Simulation summary

When phenylphosphonic acid adsorbed on methylated amorphous SiO2 (a model of SiOCH), with 2.8 Si-CH3 and 1.4 OH per nm² (1.45 nm² cell) is calculated with HSE06-D3(BJ)//r2SCAN+rVV10 (remark: not checked against measurements; one patch of a glass that a learned potential made; the slab may have a lower form), the molecular adsorption energy (negative if bound) is -1.54 eV.